Calculated properties

## Sc2HfRu3 in P4/mmm
DFT (r2SCAN) results
interband contribution to ε2 at 0.5 eV: 32
interband contribution to ε2 at 0.75 eV: 11
interband contribution to ε2 at 1 eV: 3.9
interband contribution to ε2 at 1.25 eV: 2.9
interband contribution to ε2 at 1.5 eV: 9.1
interband contribution to ε2 at 2 eV: 15

## YSc2Se4 in P2/m, No. 10
DFT (r2SCAN) results
Bader volume averaged over Y sites: 15.3 Å^3
Bader volume averaged over Sc sites: 11.0 Å^3
Bader volume averaged over Se sites: 33.3 Å^3

## Ag2NpBr5 in P1, No. 1
r2SCAN+rVV10 results
Np atomic magnetic moment μ(Np): 3.74 Bohr magnetons

## BaCoZn3 in Pm-3m, No. 221
DFT (r2SCAN) results
bulk modulus: 60 GPa

## Ag3SeF2 in Immm, No. 71
DFT (r2SCAN) results
Ag 4d partial density of states at the Fermi level per eV per Ag atom: 0.18
Se 4p partial density of states at the Fermi level per eV per Se atom: 0.65
F 2p partial density of states at the Fermi level per eV per F atom: 0.075

## In4SiS4 in Cc, No. 9
r2SCAN+rVV10 shifted to the HSE06 gap results
computed E_onset − Eg: 0.10 eV
direct absorption edge (α = 10 μm⁻¹): 1.43 eV
α at 589 nm (direct transitions only): 25 per μm
theoretical maximum power conversion efficiency of a 0.5 μm thick solar cell from direct absorption: 29.8 %

## K2PbCl4 in Pbam
r2SCAN+rVV10 shifted to the HSE06 gap results
direct absorption edge (α = 1 μm⁻¹): 4.72 eV
computed E_onset − Eg: 0.46 eV
direct absorption edge (α = 10 μm⁻¹): 5.53 eV
α at 589 nm (direct transitions only): 0.00 per μm
theoretical maximum power conversion efficiency of a 0.5 μm thick solar cell from direct absorption: 0.0 %

## Ni5Zn4Ga in P4/mmm, No. 123
DFT (r2SCAN) results
Ni 3d partial density of states at the Fermi level per eV per Ni atom: 0.46
Zn 3d partial density of states at the Fermi level per eV per Zn atom: 0.010
Ga 4s partial density of states at the Fermi level per eV per Ga atom: 0.038
Ga 4p partial density of states at the Fermi level per eV per Ga atom: 0.31

## MgHf2Ti in P4/mmm, No. 123
DFT (r2SCAN) results
stiffness matrix element C11: 163 GPa
stiffness matrix element C12: 36.9 GPa
stiffness matrix element C13: 58.1 GPa
stiffness matrix element C33: 108 GPa
stiffness matrix element C44: 58.8 GPa
stiffness matrix element C66: 25.3 GPa

## KBaMnO4 in Pnma, No. 62
r2SCAN+U shifted to the HSE06 gap results
direct absorption edge (α = 1 μm⁻¹): 3.59 eV
computed E_onset − Eg: 0.09 eV
direct absorption edge (α = 10 μm⁻¹): 3.81 eV
α at 589 nm (direct transitions only): 0.00 per μm
theoretical maximum power conversion efficiency of a 0.5 μm thick solar cell from direct absorption: 0.9 %

## BaVO2(SeO3)F in Pbca, No. 61
DFT (r2SCAN) results
5p-projected electron count per Ba site in the occupied bands: 5.9
occupied Ba 5p band centre relative to the VBM: -9.75 eV
3d-projected electron count per V site in the occupied bands: 2.9
occupied V 3d band centre relative to the VBM: -2.91 eV
4p-projected electron count per Se site in the occupied bands: 2.1
occupied Se 4p band centre relative to the VBM: -4.32 eV

## Mg3Hg2Se5 in I-4m2, No. 119
r2SCAN + SOC results
energy separation between the VBM and the split-off band: 0.23 eV
valence-band spin splitting: 5 meV
spin-splitting parameter α of the valence band: 0.27 eV Å
spin splitting ΔCB: 0.00 meV